formula  symmetry  system  method  result
rutile ZnF2  P42/mnm  +3% uniaxial strain along [001], other dimensions held  PET-OMat-S (machine-learned potential)  energy difference ΔE with respect to the unstrained lattice 6.057 meV per atom; applied uniaxial stress (σ > 0 for tension) 5.073 GPa
monoclinic SnSi3O8  C2/m  -2% biaxial strain in the (010) plane  PET-OMat-S (machine-learned potential)  energy difference ΔE with respect to the unstrained lattice 9.619 meV per atom; mean in-plane stress σ_∥ (positive = tensile) -8.934 GPa
trigonal Al10MoW  P312  +2% uniaxial strain along [11-20], other dimensions held  MACE-MPA-0 (machine-learned potential)  energy difference ΔE with respect to the unstrained lattice 4.314 meV per atom; applied uniaxial stress (σ > 0 for tension) 4.471 GPa
half-Heusler BiNiY  -  -3% biaxial strain in the (001) plane  PBEsol  energy difference ΔE with respect to the unstrained lattice 28.00 meV per atom; mean in-plane stress σ_∥ (positive = tensile) -7.186 GPa